When the aqueous conversion of [Ag(C2H7NO)(H2O)]⁺ (distorted T-shaped, singlet, ligand bound by 1 alcohol OH and 1 amine N, protonated at coordinated alcohol O) to [Ag(C2H7NO)(H2O)]⁺ (linear, singlet, ligand bound by 1 amine N, protonated at alcohol O) (ligand, in any protonation state: ethanolamine) is calculated with LC-ωPBE-D3(BJ)/SMD//B3LYP-D4 with no outer waters (remark: not checked against measurements), the standard free energy change ΔG° at 25 °C is 2.0 kJ mol⁻¹.
When the aqueous conversion of [Fe(C6H5O3)(H2O)4]²⁺ (octahedral, sextet, ligand bound by 1 carbonyl O and 1 phenolic O) to [Fe(C6H6O3)(OH)(H2O)4]²⁺ (octahedral, sextet, ligand bound by 1 phenolic O, protonated at carbonyl O) (balanced by liquid water; ligand, in any protonation state: maltolate) is calculated with LC-ωPBE-D3(BJ)/SMD//B3LYP-D4 with no outer waters (remark: not checked against measurements), the standard free energy change ΔG° at 25 °C is 29.7 kJ mol⁻¹.
When the aqueous conversion of [Ce(C3H3O4)(H2O)7]²⁺ (capped square antiprismatic, doublet, ligand bound by 2 carboxyl O, protonated at carboxyl O) to [Ce(C3H3O4)(H2O)7]²⁺ (square antiprismatic, doublet, ligand bound by 1 carboxyl O, protonated at carboxyl O) (ligand, in any protonation state: malonate) is calculated with LC-ωPBE-D3(BJ)/SMD//B3LYP-D4 with no outer waters (remark: not checked against measurements), the standard free energy change ΔG° at 25 °C is 2.7 kJ mol⁻¹.
We ran r2SCAN-D4/SMD//B3LYP-D4 with no outer waters on the aqueous conversion of [VO2(H3PO4)(H2O)3]⁺ (distorted octahedral, singlet, ligand bound by 1 phosphoryl O, protonated at phosphoryl O ×3) to [VO2(H3PO4)(H2O)2]⁺ (trigonal bipyramidal, singlet, ligand bound by 1 phosphoryl O, protonated at phosphoryl O ×3) (balanced by liquid water; ligand, in any protonation state: phosphate) (remark: not checked against measurements) and found that its standard free energy change ΔG° at 25 °C is 6.9 kJ mol⁻¹.
When the aqueous conversion of [CeF5(H2O)]²⁻ (octahedral, doublet) to [CeF5]²⁻ (trigonal bipyramidal, doublet) (balanced by liquid water) is calculated with ωB97M-V/SMD//B3LYP-D4 with 12 explicit outer waters and a learned potential's vibrations (remark: not checked against measurements; unsure by about 10 kJ/mol), the standard free energy change ΔG° at 25 °C is 21.0 kJ mol⁻¹.
We ran ωB97M-V/SMD//B3LYP-D4 with no outer waters on the aqueous conversion of [Hf(SO4)(OH)2(H2O)3] (distorted octahedral, singlet, ligand bound by 1 sulfuryl O) to [Hf(SO4)(OH)2(H2O)2] (octahedral, singlet, ligand bound by 2 sulfuryl O) (balanced by liquid water; ligand, in any protonation state: sulfate) (remark: not checked against measurements) and found that its standard free energy change ΔG° at 25 °C is 5.3 kJ mol⁻¹.
When the aqueous conversion of [CrF2(OH)3(H2O)]²⁻ (octahedral, quartet) to [CrF2(OH)3]²⁻ (square pyramidal, quartet) (balanced by liquid water) is calculated with r2SCAN-D4/SMD//B3LYP-D4 with no outer waters (remark: not checked against measurements), the standard free energy change ΔG° at 25 °C is 17.5 kJ mol⁻¹.
We ran r2SCAN-D4/SMD//B3LYP-D4 with no outer waters on the aqueous conversion of [Pt(SO4)(H2O)3] (square planar, singlet, ligand bound by 1 sulfuryl O) to [Pt(SO4)(H2O)2] (square planar, singlet, ligand bound by 2 sulfuryl O) (balanced by liquid water; ligand, in any protonation state: sulfate) (remark: not checked against measurements) and found that its standard free energy change ΔG° at 25 °C is 10.3 kJ mol⁻¹.
When the aqueous conversion of [Zr(HPO4)(H2PO4)(OH)(H2O)4] (pentagonal bipyramidal, singlet, ligand bound by 2 phosphoryl O, protonated at phosphoryl O ×3) to [Zr(HPO4)(H2PO4)(OH)(H2O)3] (pentagonal bipyramidal, singlet, ligand bound by 3 phosphoryl O, protonated at phosphoryl O ×3) (balanced by liquid water; ligand, in any protonation state: phosphate) is calculated with r2SCAN-D4/SMD//B3LYP-D4 with no outer waters (remark: not checked against measurements), the standard free energy change ΔG° at 25 °C is -12.4 kJ mol⁻¹.
We ran r2SCAN-D4/SMD//B3LYP-D4 with no outer waters on the aqueous conversion of [Co(H2PO2)(H2O)5]⁺ (octahedral, quartet, ligand bound by 1 O) to [Co(H2PO2)(H2O)4]⁺ (trigonal bipyramidal, quartet, ligand bound by 1 O) (balanced by liquid water; ligand, in any protonation state: hypophosphite) (remark: not checked against measurements) and found that its standard free energy change ΔG° at 25 °C is 23.1 kJ mol⁻¹.
We ran LC-ωPBE-D3(BJ)/SMD//B3LYP-D4 with no outer waters on the aqueous conversion of [Sb(OH)3] (trigonal pyramidal, singlet) to [Sb(OH)3(H2O)] (seesaw, singlet) (balanced by liquid water) (remark: not checked against measurements) and found that its standard free energy change ΔG° at 25 °C is 12.9 kJ mol⁻¹.
We ran PBE0-D3(BJ)/SMD//B3LYP-D4 with no outer waters on the aqueous conversion of [Si(C4H3O6)(OH)3]²⁻ (trigonal bipyramidal, singlet, ligand bound by 1 alcohol O and 1 carboxyl O, protonated at alcohol O) to [Si(C4H3O6)(OH)3]²⁻ (tetrahedral, singlet, ligand bound by 1 alcohol O, protonated at alcohol O) (ligand, in any protonation state: L-tartrate) (remark: not checked against measurements) and found that its standard free energy change ΔG° at 25 °C is 8.1 kJ mol⁻¹.
We ran ωB97M-V/SMD//B3LYP-D4 with no outer waters on the aqueous conversion of [VO(H2O)5]²⁺ (octahedral, doublet) to [VO(H2O)4]²⁺ (square pyramidal, doublet) (balanced by liquid water) (remark: not checked against measurements) and found that its standard free energy change ΔG° at 25 °C is 27.4 kJ mol⁻¹.
We ran ωB97M-V/SMD//B3LYP-D4 with no outer waters on the aqueous conversion of C4H7NO4 (singlet, closed by a hydrogen bond from an acidic OH to another of its oxygens, protonated at amine N and carboxyl O) to C4H7NO4 (singlet, protonated at amine N and carboxyl O) (ligand, in any protonation state: L-aspartate) (remark: not checked against measurements) and found that its standard free energy change ΔG° at 25 °C is 5.0 kJ mol⁻¹.
We ran LC-ωPBE-D3(BJ)/SMD//B3LYP-D4 with no outer waters on the aqueous conversion of [RuO3(OH)2]²⁻ (trigonal bipyramidal, triplet) to [RuO3(OH)2]²⁻ (trigonal bipyramidal, singlet) (remark: not checked against measurements) and found that its standard free energy change ΔG° at 25 °C is 69.9 kJ mol⁻¹.
When the aqueous conversion of [Mn(NH3)5(H2O)]²⁺ (octahedral, sextet) to [Mn(NH3)5]²⁺ (trigonal bipyramidal, sextet) (balanced by liquid water) is calculated with PBE0-D3(BJ)/SMD//B3LYP-D4 with no outer waters (remark: not checked against measurements), the standard free energy change ΔG° at 25 °C is 4.4 kJ mol⁻¹.
When the aqueous conversion of [NbOF3(OH)(H2O)]⁻ (distorted octahedral, singlet) to [NbOF3(OH)]⁻ (square pyramidal, singlet) (balanced by liquid water) is calculated with PBE0-D3(BJ)/SMD//B3LYP-D4 with no outer waters (remark: not checked against measurements), the standard free energy change ΔG° at 25 °C is 1.1 kJ mol⁻¹.
We ran LC-ωPBE-D3(BJ)/SMD//B3LYP-D4 with no outer waters on the aqueous conversion of [Zn(C2H3N3)2(H2O)4]²⁺ (octahedral, singlet, ligand bound by 2 ring N, protonated at ring N ×2) to [Zn(C2H3N3)2(H2O)2]²⁺ (tetrahedral, singlet, ligand bound by 2 ring N, protonated at ring N ×2) (balanced by liquid water; ligand, in any protonation state: 1,2,4-triazole) (remark: not checked against measurements) and found that its standard free energy change ΔG° at 25 °C is -17.2 kJ mol⁻¹.
When the aqueous conversion of [Ga(C3H2O4)2(H2O)2]⁻ (octahedral, singlet, ligand bound by 4 carboxyl O) to [Ga(C3H2O4)(C3H3O4)(OH)(H2O)2]⁻ (octahedral, singlet, ligand bound by 3 carboxyl O, protonated at carboxyl O) (balanced by liquid water; ligand, in any protonation state: malonate) is calculated with r2SCAN-D4/SMD//B3LYP-D4 with no outer waters (remark: not checked against measurements), the standard free energy change ΔG° at 25 °C is 26.1 kJ mol⁻¹.
When the aqueous conversion of [TiO(H3PO4)(H2O)4]²⁺ (distorted octahedral, singlet, ligand bound by 1 phosphoryl O, protonated at phosphoryl O ×3) to [TiO(H3PO4)(H2O)5]²⁺ (pentagonal bipyramidal, singlet, ligand bound by 1 phosphoryl O, protonated at phosphoryl O ×3) (balanced by liquid water; ligand, in any protonation state: phosphate) is calculated with r2SCAN-D4/SMD//B3LYP-D4 with no outer waters (remark: not checked against measurements), the standard free energy change ΔG° at 25 °C is 18.3 kJ mol⁻¹.
We ran ωB97M-V/SMD//B3LYP-D4 with 12 explicit outer waters and a learned potential's vibrations on the aqueous conversion of [TiCl(H2O)5]³⁺ (octahedral, singlet) to [TiCl(H2O)6]³⁺ (pentagonal bipyramidal, singlet) (balanced by liquid water) (remark: not checked against measurements; unsure by about 10 kJ/mol) and found that its standard free energy change ΔG° at 25 °C is 40.0 kJ mol⁻¹.
When the aqueous conversion of [VO2(C4H4O6)(H2O)]⁻ (distorted trigonal bipyramidal, singlet, ligand bound by 1 alcohol O and 1 carboxyl O, protonated at alcohol O and carboxyl O) to [VO(C4H3O6)(OH)(H2O)]⁻ (octahedral, singlet, ligand bound by 1 alcohol O and 2 carboxyl O, protonated at alcohol O) (balanced by liquid water; ligand, in any protonation state: L-tartrate) is calculated with PBE0-D3(BJ)/SMD//B3LYP-D4 with no outer waters (remark: not checked against measurements), the standard free energy change ΔG° at 25 °C is 12.6 kJ mol⁻¹.
When the aqueous conversion of [Zr(CHO2)(OH)3(H2O)2] (octahedral, singlet, ligand bound by 1 carboxyl O) to [Zr(CHO2)(OH)3(H2O)3] (pentagonal bipyramidal, singlet, ligand bound by 1 carboxyl O) (balanced by liquid water; ligand, in any protonation state: formate) is calculated with ωB97M-V/SMD//B3LYP-D4 with 12 explicit outer waters and a learned potential's vibrations (remark: not checked against measurements; unsure by about 10 kJ/mol), the standard free energy change ΔG° at 25 °C is 18.0 kJ mol⁻¹.
When the aqueous conversion of [AsO2(HO2)(OH)]⁻ (tetrahedral, singlet, ligand bound by 1 O, protonated at O) to [AsO(HO2)(OH)3]⁻ (trigonal bipyramidal, singlet, ligand bound by 1 O, protonated at O) (balanced by liquid water; ligand, in any protonation state: peroxide) is calculated with ωB97M-V/SMD//B3LYP-D4 with no outer waters (remark: not checked against measurements), the standard free energy change ΔG° at 25 °C is 27.0 kJ mol⁻¹.
When the aqueous conversion of [TiOF4]²⁻ (distorted square pyramidal, singlet) to [TiF4(OH)2]²⁻ (octahedral, singlet) (balanced by liquid water) is calculated with LC-ωPBE-D3(BJ)/SMD//B3LYP-D4 with no outer waters (remark: not checked against measurements), the standard free energy change ΔG° at 25 °C is 22.9 kJ mol⁻¹.
When the aqueous conversion of [Pb(C2H2N3)(H2O)3]⁺ (distorted seesaw, singlet, ligand bound by 1 ring N) to [Pb(C2H2N3)(H2O)4]⁺ (square pyramidal, singlet, ligand bound by 1 ring N) (balanced by liquid water; ligand, in any protonation state: 1,2,4-triazole) is calculated with PBE0-D3(BJ)/SMD//B3LYP-D4 with no outer waters (remark: not checked against measurements), the standard free energy change ΔG° at 25 °C is 4.7 kJ mol⁻¹.
We ran LC-ωPBE-D3(BJ)/SMD//B3LYP-D4 with no outer waters on the aqueous conversion of [Cd(C6H4O2)(H2O)3] (distorted square pyramidal, singlet, ligand bound by 2 phenolic O) to [Cd(C6H5O2)(OH)(H2O)3] (trigonal bipyramidal, singlet, ligand bound by 1 phenolic O, protonated at phenolic O) (balanced by liquid water; ligand, in any protonation state: catecholate) (remark: not checked against measurements) and found that its standard free energy change ΔG° at 25 °C is 22.5 kJ mol⁻¹.
We ran r2SCAN-D4/SMD//B3LYP-D4 with no outer waters on the aqueous conversion of [Cu(C5H8NO2)(H2O)] (distorted T-shaped, singlet, ligand bound by 1 amine N and 1 carboxyl O) to [Cu(C5H8NO2)(H2O)3] (seesaw, singlet, ligand bound by 1 amine N) (balanced by liquid water; ligand, in any protonation state: L-prolinate) (remark: not checked against measurements) and found that its standard free energy change ΔG° at 25 °C is 25.4 kJ mol⁻¹.
We ran LC-ωPBE-D3(BJ)/SMD//B3LYP-D4 with no outer waters on the aqueous conversion of [Cu(C2H3O2)(OH)(H2O)3] (square pyramidal, doublet, ligand bound by 1 carboxyl O) to [Cu(C2H3O2)(OH)(H2O)2] (square planar, doublet, ligand bound by 1 carboxyl O) (balanced by liquid water; ligand, in any protonation state: acetate) (remark: not checked against measurements) and found that its standard free energy change ΔG° at 25 °C is -1.5 kJ mol⁻¹.
When the aqueous conversion of [NbO(HPO4)(OH)2(H2O)]⁻ (distorted octahedral, singlet, ligand bound by 2 phosphoryl O, protonated at phosphoryl O) to [NbO(H2PO4)(OH)3(H2O)]⁻ (octahedral, singlet, ligand bound by 1 phosphoryl O, protonated at phosphoryl O ×2) (balanced by liquid water; ligand, in any protonation state: phosphate) is calculated with PBE0-D3(BJ)/SMD//B3LYP-D4 with no outer waters (remark: not checked against measurements), the standard free energy change ΔG° at 25 °C is 19.8 kJ mol⁻¹.
When the aqueous conversion of [Ta(H3SiO4)2(OH)3(H2O)] (distorted octahedral, singlet, ligand bound by 2 O, protonated at O ×6) to [Ta(H3SiO4)2(OH)3] (trigonal bipyramidal, singlet, ligand bound by 2 O, protonated at O ×6) (balanced by liquid water; ligand, in any protonation state: silicate) is calculated with PBE0-D3(BJ)/SMD//B3LYP-D4 with no outer waters (remark: not checked against measurements), the standard free energy change ΔG° at 25 °C is 17.8 kJ mol⁻¹.
When the aqueous conversion of [In(C4H4NO2)(H2O)5]²⁺ (octahedral, singlet, ligand bound by 1 amide N) to [In(C4H4NO2)(H2O)6]²⁺ (pentagonal bipyramidal, singlet, ligand bound by 1 amide N) (balanced by liquid water; ligand, in any protonation state: succinimidate) is calculated with ωB97M-V/SMD//B3LYP-D4 with 12 explicit outer waters and a learned potential's vibrations (remark: not checked against measurements; unsure by about 10 kJ/mol), the standard free energy change ΔG° at 25 °C is 32.0 kJ mol⁻¹.